Simulation summary

GGA-PBE gives AlPt (R-3m) a cell volume per atom of 15.1 Å³/atom.
GGA-PBEsol gives MnFeB8 (No. 10) a total magnetic moment per atom of 0.04 Bohr magnetons per atom.
GGA-PBEsol gives spinel GeFe2O4 (+1.2% biaxial strain in the (110) plane) a crystallographic density Dx of 5.628 g/cc, an average nearest-neighbor distance of 1.879 angstrom, a minimum first-shell coordination distance d_min of Ge of 1.790 angstrom, a longest Ge bond length in the first coordination shell of 1.791 angstrom and a (110) out-of-plane strain of -1.414 %. As measured, unstrained GeFe2O4 (brunogeierite, Fd-3m) has a density of 5.51 g/cm³ (calculated from X-ray cell).
GGA-PBE predicts that MnHgTe2 (No. 115) (-1.5% biaxial strain in the (001) plane) has a (001) out-of-plane strain of 2.053 %.
GGA-PBE predicts that ordered Ga0.4Al0.6As (No. 119) (-0.8% biaxial strain in the (001) plane) has a min. optical phonon freq. at Γ (imag. as negative) of 58.55 cm-1.
Stillinger-Weber (force field) predicts that Zn2CdS3 (No. 156) has a cell volume per atom of 21.4 Å³/atom.
GGA-PBE gives NiPtSi2 (No. 31) (-2.4% biaxial strain in the (010) plane) a computed band gap Eg of 0.00 eV.
GGA-PBE gives AlBO3 (No. 167) (on the lattice of ScBO3) a computed band gap Eg of 3.54 eV.